Calculated properties

* C10H22N4S2 (P21/c): r²SCAN+rVV10 calculated band gap 5.09 eV
* AcSbOS2 (P4/nmm): r²SCAN+rVV10 mean Bader basin volume (Ac) 21.9 Å³, mean Bader basin volume (Sb) 22.9 Å³, mean Bader basin volume (O) 13.2 Å³, mean Bader basin volume (S) 28.4 Å³